Within DFT (r2SCAN), VGaAl2 (space group I-4m2) is found to have a net magnetic moment of 0.0 μB per atom. Within DFT (r2SCAN), AgInGeSe4 (space group I-4) (remark: without LO-TO splitting) is found to have a highest zone-center phonon frequency of 273 cm⁻¹.